Simulation summary

AM05 run on BiSb5Te8 (Immm) (remark: doubtful: it includes the strain energy of another functional's geometry) finished: ΔE_mix vs. Cmmm Bi3Te4 and Cmmm Sb3Te4 = -3.749 meV atom⁻¹